## SrAlGe (space group P-6m2), (11-20) surface, 6.4 Å film
SevenNet-l3i5 (machine-learned potential) results
surface energy γ: 0.65 J/m^2

## tetragonal germania, (101)-oriented surface, 4.8 Å film
PBEsol results
surface energy γ: 1.13 J/m^2

## CoPtSi2 (space group P21, monoclinic), (001)-oriented surface, 4.8 Å film
MACE-MPA-0 (machine-learned potential) results
surface energy γ: 0.81 J/m^2

## LaB6 (lanthanum hexaboride) (space group Pm-3m, cubic), (110)-oriented surface, 11.7 Å film
PET-OMat-S (machine-learned potential) results
surface energy γ: 2.43 J/m^2

## TiTaSi2 (space group Immm, orthorhombic), (100)-oriented surface, 5.4 Å film
WC results
remark: doubtful: it includes the strain energy of another functional's geometry
surface energy γ: 2.27 J/m^2

## ordered Hf0.5Zr0.5N (space group P4/mmm, tetragonal), (110)-oriented surface, 9.1 Å film
PET-OMAD-S (machine-learned potential) results
surface energy γ: 1.41 J/m^2

## Ti5C2N3 (space group C2/m), (100) surface, 10.1 Å film
optB88-vdW results
remark: doubtful: it includes the strain energy of another functional's geometry
surface energy γ: 2.21 J/m^2

## ZrGa2-type TiAl2, (010)-oriented surface, 18.1 Å film
PET-MAD-S 1.6 (machine-learned potential) results
surface energy γ: 1.70 J/m^2

## CaMgH4 (space group P21/m, monoclinic), (100)-oriented surface, 11.5 Å film
LDA results
surface energy γ: 1.13 J/m^2

## Pb6S5Se (space group C2/m, monoclinic), (010)-oriented surface, 18.9 Å film
PET-OMat-S (machine-learned potential) results
surface energy γ: 0.38 J/m^2

## TaSiAs (space group P4/nmm, tetragonal), (100)-oriented surface, 5.2 Å film
r²SCAN results
surface energy γ: 2.13 J/m^2

## monoclinic yttria (space group C2/m, monoclinic), (100)-oriented surface, 18.2 Å film
PBE results
remark: doubtful: it includes the strain energy of another functional's geometry
surface energy γ: 1.17 J/m^2
expt.: Y2O3 (monoclinic, C2/m): mean surface energy = 2.78 J/m² (surface enthalpy)

## Ru2HgSi (space group P4/mmm), (110) surface, 4.1 Å film
PET-OMat-S (machine-learned potential) results
surface energy γ: 1.54 J/m^2

## LaYO3 (lanthanum yttrium oxide) (space group P3m1, trigonal), (11-20)-oriented surface, 7.6 Å film
CHGNet 0.3.0 (machine-learned potential) results
surface energy γ: 0.80 J/m^2

## hcp palladium, (0001)-oriented surface, 9.1 Å film
r²SCAN results
remark: doubtful: it includes the strain energy of another functional's geometry
surface energy γ: 1.38 J/m^2
expt.: Pd (fcc, Fm-3m): mean surface energy = 2.1 J/m²

## ZnP2O6 (space group C2/c), (001) surface, 4.7 Å film
SevenNet-l3i5+D3(BJ) (machine-learned potential) results
surface energy γ: 0.99 J/m^2

## WMoGeSi3 (space group Amm2, orthorhombic), (010)-oriented surface, 4.6 Å film
PBEsol results
surface energy γ: 2.24 J/m^2

## NaSb (space group P21/c, monoclinic), (001)-oriented surface, 16.4 Å film
PBEsol results
surface energy γ: 0.23 J/m^2

## PtCoO2 delafossite, (11-20)-oriented surface, 5.6 Å film
MACE-MPA-0 (machine-learned potential) results
surface energy γ: 0.97 J/m^2

## Ag (elemental silver) (space group R-3m, rhombohedral), (11-20)-oriented surface, 4.3 Å film
r²SCAN results
surface energy γ: 1.08 J/m^2
expt.: Ag (Fm-3m): mean surface energy = 1.14 J/m² (crystal-vapour)

## RuCuAl4 (space group I422, tetragonal), (100)-oriented surface, 8.9 Å film
LDA results
remark: doubtful: it includes the strain energy of another functional's geometry
surface energy γ: 2.01 J/m^2

## monoclinic sodium hydroxide, (010)-oriented surface, 6.7 Å film
r²SCAN results
surface energy γ: 0.51 J/m^2

## CaF2-type nickel disilicide, (111)-oriented surface, 15.6 Å film
LDA results
remark: doubtful: it includes the strain energy of another functional's geometry
surface energy γ: 1.29 J/m^2

## chalcopyrite cadmium tin arsenide (space group I-42d, tetragonal), (110)-oriented surface, 6.5 Å film
r²SCAN results
surface energy γ: 0.59 J/m^2